Computed values

[r²SCAN on HSE06 geometries] θ-Al2O3 in C2/m, F on O's site next to Ga on Al's site, charge 0, spin 1/2, on the Al site with 4 O at a mean 1.77 Å and the O site with 3 Al at a mean 1.83 Å, about Cs symmetry, nucleus: O with 2 Al at 1.74 to 1.82 Å and 1 Ga at 1.87 Å, 1.87 Å from the atom with the most spin, mean of 2 alike (remark: this charge is never the stable one): ¹⁷O quadrupolar coupling constant CQ = 4.33 MHz, Voronoi spin population of the atom = 0.074 electrons
[PBE0-D3(BJ)/SMD//B3LYP-D4] scission of the Si-N bond of SiF3-NHSiH3 (a Si3N4 model cluster) by H2F3⁻ in aqueous solution, associative pathway, second alternative to the lowest one located, 3 additional explicit waters, etchant concentration 1 mol/L (remark: this method missed its lab check; rough, as a constrained structure stands in for a saddle; ωB97M-V's Si-N barriers are far below those from measured etch rates): Gibbs free energy barrier at 25 °C (largest rise from the reactants or any preceding minimum) = 36.4 kJ/mol
[r2SCAN] NiAl in Pm-3m, vacancy-assisted Cr migration, occupying the Ni lattice site, associated with a missing Ni atom (remark: not checked against measurements): solute–vacancy binding energy (positive = attractive) = 0.10 eV
[r²SCAN+rVV10] (111)B-oriented GaAs with a clean 2×2 surface, reaction Si2H6(g) → SiH3* + SiH3* (dissociative adsorption) at two atoms of one trimer (bare As and bare As), 1.66 nm² surface cell: final-state Si–As bond length (shorter of the two bonds formed) = 2.36 angstrom, longer of the two new Si-As bond distances in the product = 2.38 angstrom
[BEEF-vdW on rev-vdW-DF2 geometries] (-111) face of bare monoclinic ZrO2, ordered monolayer of the thiol C12H23F3S (R-SH → RS* + H*, R = 12,12,12-trifluorododecyl, H* on a surface anion), 2.25 molecules/nm², 1 per cell (remark: this kind of calculation missed its lab check; such changes were mostly too negative): WF shift vs. uncoated substrate (flat-band vacuum-level step) = -0.26 eV
[rev-vdW-DF2] a-SiO2 terminated by OH at an areal density of 4.1 nm⁻², band of the bend of CH bonded to two C and Ru (mixed with the C-C stretch of CH bonded to two C and Ru; the 3rd highest in wavenumber of 4 such; 2 modes per cell) at the reacting site before the step O-H* + O-Ru(C5H5)* → (O)2Ru* + CpH (earlier: RuCp2 binds at O-H and loses Cp as CpH), cell area 1.5 nm² (remark: such values missed their lab check in r2SCAN+rVV10; one small patch, and a learned potential made the glass): ω_harm (intensity-weighted mean) = 983 cm-1
[vdW-DF2] acetic acid (CH3COOH) on pristine IrO2(110), coverage 0.83 per nm², reacted: split into C2H3O2 (on Ir) and H (on O), 1 O-H bond opened (remark: the same calculation in r2SCAN+rVV10 missed its lab check; the thin slab distorts; other products may be lower): reactive adsorption energy E_ads vs. gas-phase adsorbate (more negative = stronger binding) = -3.03 eV
[PBEsol] grain boundary diffusion of Mo along the Σ5 (210)[001] symmetric tilt grain boundary in fcc Rh (remark: the same calculation in r2SCAN missed its lab check): E_seg relative to the most stable bulk Rh site (negative = bound) = -0.07 eV
[ωB97M-V//ωB97X-D3(BJ)] W(CH3)6 + HI → W(CH3)5I + CH4 (gas-phase protonolysis) (remark: this method missed its lab check on activation energies): singlet TS enthalpy relative to isolated reactants (T = 298 K) = 35.4 kJ/mol
[rev-vdW-DF2] NH2* → NH* + H* on the Si-terminated Mo5Si3(110) surface (remark: this method missed its lab check): energy barrier for the surface reaction from the adsorbed initial state = 1.33 eV
[r²SCAN+rVV10//rev-vdW-DF2] reaction Ru(acac)2(CO)2* + O* → Ru(CH3C(O)CHC(CH2)O)(acac)(CO)2* + OH* on Ru(10-11), acac: acetylacetonate (remark: the same calculation in rev-vdW-DF2 missed its lab check): barrier height from the separately adsorbed reactants = 1.34 eV
[r²SCAN on r²SCAN+rVV10 geometries] a free-standing (100) film of 6 cation layers cut from β (C2/m) Ga2O3, indexed on a 12.2 × 3.0 × 5.8 Å cell, 2×1 cell, with 5 H2O taken up on each face per 35 Å² cell (remark: the same calculation in r2SCAN+rVV10 missed its lab check): E_surf (mean of both faces, relative to the crystal and free H2O at 0 K) = -0.92 J m-2, [E(slab + n H2O) − E(bare slab) − n E(H2O)]/n = -0.703 eV
[transition-state theory on RPBE with r²SCAN+rVV10's prefactor] single W atom adsorbed on the Cu(111) surface at a biaxial tensile strain of 1.5% (remark: not checked against measurements; only a scale, as the barrier is under 3 kT): adatom hop rate per path along the easy diffusion direction at 25 °C = 7.8e+11 s⁻¹, adatom hop rate per path along the easy diffusion direction at 100 °C = 8.7e+11 s⁻¹, adatom hop rate per path along the easy diffusion direction at 250 °C = 1e+12 s⁻¹, adatom hop rate per path along the easy diffusion direction at 400 °C = 1.1e+12 s⁻¹
[r²SCAN+rVV10] hafnium-doped, cation-deficient AlN, hexagonal BN-like polymorph with planarity enforced, 6.25% dopant and 2.08% compensating vacancies on cation sites, epitaxially strained to the (0001) plane of the wurtzite phase at -1% biaxial strain, single Al44Hf3N48 SQS: crystal volume per cation-sublattice site = 19.02 Å³, c-to-a ratio = 1.465, half the trace of the in-plane stress tensor (tensile positive) = -35.6 GPa
[PBEsol on r²SCAN+rVV10 geometries] a shorted capacitor of tetragonal (P4mm) PbTiO3 (001) between Al(001) electrodes, 16 cation planes thick, ending in TiO2 below and PbO above, fcc Al strained to fit the film, abrupt single-domain model, at the top electrode (remark: the same calculation in r2SCAN+rVV10 missed its lab check; carriers spilled into the film in r2SCAN+rVV10, so barriers and fields reflect a pinned band edge, not the interface; an electrode reconstructed; sensitive to the k-mesh; includes any change in the interface's bonding): change in electron barrier height on polarisation reversal (pointing away from the electrode minus towards it) = -0.04 eV
[r²SCAN+rVV10//rev-vdW-DF2] reaction W(C6H6)2(g) + 12/17 (CH3)3CNH2(g) → W(s) + 42/17 chd(g) + 6/17 N2(g), chd: 1,3-cyclohexadiene (remark: this method missed its lab check, putting depositions too far uphill): electronic reaction energy ΔEr = -0.20 eV, reaction Gibbs energy at 200 °C with all gaseous species at partial pressures of 1 bar = -1.17 eV, reaction Gibbs energy at 300 °C with all gaseous species at partial pressures of 1 bar = -1.36 eV, reaction Gibbs energy at 400 °C with all gaseous species at partial pressures of 1 bar = -1.55 eV
[PBEsol] Mg-doped wurtzite ZnS with Mg on 50% of cation sites, zero external stress, random alloy modelled by one Zn24Mg24S48 SQS (remark: not checked against measurements): thickness-mode electromechanical coupling coefficient kt² = 2.4 %
[LAK on r²SCAN geometries] amorphous In-Ga-Zn oxide (In:Ga:Zn = 1:4:1), In atom (neighbours O at 2.06, 2.11, 2.15, 2.16 and 2.25 Å; nearest metal Zn at 3.07 Å; 4.35 Å from the defect) at an O vacancy with one H 3.7 Å away (charge 0; as H on metal; the missing O was bonded to 3 Ga; the metals nearest to the vacant site are Ga at 1.5 Å, Zn at 2.1 Å, Ga at 2.6 Å, Ga at 3.1 Å and In at 4.0 Å) (remark: not checked against measurements; a learned potential made the glass; the isotropic part lacks core polarization; this form is never the stable one in HSE06): a_iso(¹¹⁵In) = 48.4 MHz, principal ¹¹⁵In hyperfine coupling constant of least magnitude = 45.8 MHz, ¹¹⁵In hyperfine coupling tensor principal component (intermediate in magnitude) = 46.5 MHz, ¹¹⁵In HFCC (largest-magnitude principal component) = 52.7 MHz
[ωB97M-V/C-PCM//B3LYP-D4] the aqueous cleavage of the Ta-O bond of TaO(OH)2-OTaO(OH)2 (a cluster model of Ta2O5) by HO2⁻ (keeping its O-O bond), 3 further explicit waters, etchant at 1 mol/L, a path on which the metal first binds the new group (remark: this method missed its lab check; includes the metal's uptake of water; the metal may hold too few waters; forms with a further bridge, which can be much lower, were left out): complexation free energy at 25 °C (reactant complex minus separated reactants) = -178.8 kJ/mol, G(TS1) − G(separated reactants) for Ta–O formation at 25 °C = -175.7 kJ/mol, Gibbs energy change at 25 °C from the separated reactants to the first intermediate (bond uncleaved, metal bearing a new group other than water) = -193.3 kJ/mol, ΔG of the second intermediate vs. separated reactants (bond intact, new ligand other than H2O on the metal, 25 °C) = -220.3 kJ/mol, IM3 free energy (ΔG) measured from the separate reactants at 25 °C with a new group other than water attached to the metal before bond cleavage = -233.7 kJ/mol
[PBEsol on rescaled r²SCAN geometries] Al3Sc in Pm-3m, free-standing [100] NW (diameter 2.53 nm), Al90Sc30 per period, 120 atoms in total (remark: this method missed its lab check on elements' work functions): electron work function = 3.88 eV
[r²SCAN+rVV10] ordered Mg0.5Zn0.5Se in P-4m2, Ir_Mg center, alloy with an ordered atomic arrangement: dNN(Ir–Se) at q = -1 = 2.47 angstrom, magnitude of the Ir displacement from its lattice site for defect charge -1 = 0.41 angstrom
[r²SCAN+rVV10 with HSE06 band edges] ordered GeSe0.75S0.25 in P-1, Ag_Ge center, at the 2i position of the ordered alloy, a site surrounded by 1 S and 2 Se atoms at 2.53 Å on average (remark: less sure for a partly filled d or f shell; a charge may not be stable; a lower state may be missing; this method missed its lab check): transition level (−/3−) above Ev = 1.39 eV, transition level (−/3−) below Ec = 0.07 eV
[r²SCAN with half a core hole] amorphous In-Ga oxide (In:Ga = 1:1), O atom (neighbours In at 2.05 Å (which has 4 O), In at 2.16 Å (5 O), In at 2.31 Å (6 O), In at 2.35 Å (6 O); 2.18 Å from the defect) at an O vacancy (charge +2; the missing O was bonded to 3 In and 1 Ga; nearest metals In at 2.4 Å, In at 2.4 Å, Ga at 2.5 Å, In at 2.6 Å and Ga at 3.1 Å), 1 eV broadening, energy scale calibrated to ZnO's measured peak (remark: such values missed their lab check; a learned potential made the glass; includes a lasting rearrangement of the glass): photon energy at which the O K-edge absorption cross section first reaches 0.25 Mb = 531.42 eV, center of gravity of the O K-edge absorption from 528 to 548 eV = 538.25 eV, O K-edge XAS peak position (1st of 3 peaks) = 533.2 eV, O K-edge photoabsorption peak location (no. 2 of 3) = 537.5 eV, energy of the 3rd of 3 absorption maxima at the oxygen K edge = 542.1 eV
[r2SCAN] CdTe in F-43m, substitutional Na on the Cd site at a perfect screw dislocation, Burgers vector 1/2⟨110⟩, line along ⟨110⟩, core structure: shuffle set, in the middle of a six-membered ring, one defect per 18.5 Å of line (remark: this method missed its lab check in Si): defect–dislocation binding energy for q = -1, positive for attraction = 0.58 eV